Task: estimate the HSEsol result for Ni₉Cu₂Ag (C2/m).
Answer: calculated bandgap energy 0.00 eV

Task: estimate the DD-RSH-CAM result for MgGa₂Se₃Te (P1) (under uniaxial strain of -0.75% in the [010] direction).
Answer: calculated bandgap energy 2.91 eV

Q: What does optB86b-vdW give for Ta₄Pd (I4/mmm)?
A: The calculated bandgap energy is 0.00 eV.

Task: estimate the HISS result for YAuS₂ (P2/m).
Answer: calculated bandgap energy 2.21 eV

Q: What does r²SCAN give for CuAlGaS3Br (Cm) (+1.5% shear strain between [001] and [010])?
A: The calculated bandgap energy is 1.51 eV.

Q: What does HSEsol+SOC give for ordered Ba₀.₅Ca₀.₅As (P-6m2) (under uniaxial strain of +2% in the [1-100] direction)?
A: The calculated bandgap energy is 0.43 eV.

Task: estimate the PBEsol result for ordered MgInI₁.₅Br₀.₅Cl (Fmmm).
Answer: calculated bandgap energy 2.07 eV

Task: estimate the PBEsol+U result for wurtzite-stannite Cu₂HgGeS₄ (Pmn2₁).
Answer: calculated bandgap energy 0.38 eV
Experiment gives it a band gap of 1.6 eV (high-temperature orthorhombic).